MoCl5* → MoCl4* + Cl* on Mo(110) precovered with 14.3 Zn/nm² (surface cell area 1.12 nm²) was studied in r²SCAN+rVV10//rev-vdW-DF2 (remark: the same calculation in rev-vdW-DF2 missed its lab check on clean surfaces' barriers), where its forward barrier E_a,fwd, referenced to the adsorbed reactant equals 0.26 eV and its energy of the activated complex relative to the reactant in the gas phase equals -3.59 eV.

Within r²SCAN+rVV10//rev-vdW-DF2, the reaction NHNH* → NHN* + H* on Ru(10-11) (remark: the same calculation in rev-vdW-DF2 missed its lab check) is found to have a forward barrier E_a,fwd, referenced to the adsorbed reactant of 1.01 eV and an energy of the activated complex relative to the reactant in the gas phase of -2.67 eV.

the bond scission of adsorbed BF3 that gives BF2* and F* on rhodium (211) was studied in r²SCAN+rVV10//rev-vdW-DF2 (remark: the same calculation in rev-vdW-DF2 missed its lab check; the slab's lower magnetic state isn't used), where its forward barrier E_a,fwd, referenced to the adsorbed reactant equals 0.56 eV and its energy of the activated complex relative to the reactant in the gas phase equals 0.16 eV.